Computed values

Cu<sub>2</sub>BeSnS<sub>4</sub> (space group I-42m), (0 0 1) facet, outermost layer half a plane of Cu, subsurface 2 S, from the bulk band edges
functional: hybrid DFT (HSE06)
electron affinity (EA): 4.07 eV

Cs<sub>2</sub>NaCrF<sub>6</sub> (space group R-3m), (11-20) facet, outermost layer 2 F, subsurface Cs<sub>2</sub>NaCrF<sub>2</sub>, from the bulk band edges
functional: r²SCAN+U
electron affinity (EA): 2.29 eV

Bi<sub>2</sub>RuO<sub>6</sub> (space group C2/m), (0 0 1) facet, outermost layer Bi, subsurface O, from the bulk band edges
functional: DFT (r2SCAN)
electron affinity (EA): 4.44 eV

Zn<sub>2</sub>VO<sub>3</sub>(PO<sub>4</sub>) (space group Cm), (0 1 0) facet, outermost layer Zn, subsurface O, from the bulk band edges
functional: DFT (r2SCAN)
electron affinity (EA): 4.80 eV

Y<sub>2</sub>GeO<sub>5</sub> (space group C2/c), (2 0 -1) facet, outermost layer O, subsurface O, from the bulk band edges
functional: DFT (r2SCAN)
electron affinity (EA): 1.99 eV

CuSbS<sub>3</sub> (space group R-3), (0001) facet, outermost layer 3 S, subsurface Cu, from the bulk band edges
functional: r²SCAN+rVV10
electron affinity (EA): 5.67 eV

YAgSn2Se4 (space group P2/m), (100) surface, ending in half a plane of AgSn over 2 Se, from the bulk band edges
functional: hybrid DFT (HSE06)
electron affinity (EA): 3.12 eV

Pb<sub>2</sub>UTeO<sub>8</sub> (space group P2<sub>1</sub>/c), (0 1 0) facet, outermost layer O, subsurface Pb, from the bulk band edges
functional: DFT (r2SCAN)
electron affinity (EA): 4.56 eV